DFT results

Ti2MoIr (Fm-3m) / PBEsol / elastic stiffness coefficient c44 86.02 GPa / Voigt-Reuss-Hill Poisson ratio ν_VRH 0.311 / longitudinal sound speed in the polycrystalline material 5.746 km/s / polycrystalline shear wave velocity 3.006 km/s / Debye temperature (elastic) 408.7 K
ScV3B8 (P6/mmm) / PET-OMat-S (machine-learned potential) / elastic stiffness coefficient c44 219.0 GPa / Voigt-Reuss-Hill Poisson ratio ν_VRH 0.145 / longitudinal sound speed in the polycrystalline material 10.85 km/s / polycrystalline shear wave velocity 6.995 km/s / Debye temperature (elastic) 1127 K
LaAgSeTe (R-3m) / SevenNet-l3i5 (machine-learned potential) / elastic stiffness coefficient c44 4.34 GPa / Voigt-Reuss-Hill Poisson ratio ν_VRH 0.424 / longitudinal sound speed in the polycrystalline material 2.943 km/s / polycrystalline shear wave velocity 1.071 km/s / Debye temperature (elastic) 116.7 K
InGaAlN3 (P3m1) / PET-OMAD-S (machine-learned potential) / elastic stiffness coefficient c44 63.44 GPa / Voigt-Reuss-Hill Poisson ratio ν_VRH 0.294 / estimated Vickers hardness (empirical correlation) 11.79 GPa / longitudinal sound speed in the polycrystalline material 6.873 km/s / polycrystalline shear wave velocity 3.715 km/s / Debye temperature (elastic) 533.3 K
AuCuGa (P3m1) / PBEsol / elastic stiffness coefficient c44 7.41 GPa / Drude plasma energy ħω_p averaged over directions 7.278 eV / bare in-plane plasma frequency ωp,ab 7.696 eV / Drude plasma energy ħω_p along the c axis 6.358 eV / product of resistivity and electron mean free path, averaged over directions 9.836 10⁻¹⁶ Ω m² / in-plane ρλ product 9.429 10⁻¹⁶ Ω m²
In4P2AsSb (P3m1) / PET-OMat-S (machine-learned potential) / elastic stiffness coefficient c44 17.29 GPa / Voigt-Reuss-Hill Poisson ratio ν_VRH 0.306 / estimated Vickers hardness (empirical correlation) 3.170 GPa / longitudinal sound speed in the polycrystalline material 3.870 km/s / polycrystalline shear wave velocity 2.044 km/s / Debye temperature (elastic) 219.8 K
CuAl6Si2 (P-62m) / MACE-MPA-0 (machine-learned potential) / elastic stiffness coefficient c44 20.64 GPa / Voigt-Reuss-Hill Poisson ratio ν_VRH 0.378 / longitudinal sound speed in the polycrystalline material 6.026 km/s / polycrystalline shear wave velocity 2.669 km/s / Debye temperature (elastic) 357.3 K
LaPtBiO6 (P312) / MACE-MPA-0 (machine-learned potential) / elastic stiffness coefficient c44 40.56 GPa / Voigt-Reuss-Hill Poisson ratio ν_VRH 0.357 / longitudinal sound speed in the polycrystalline material 4.575 km/s / polycrystalline shear wave velocity 2.159 km/s / Debye temperature (elastic) 293.3 K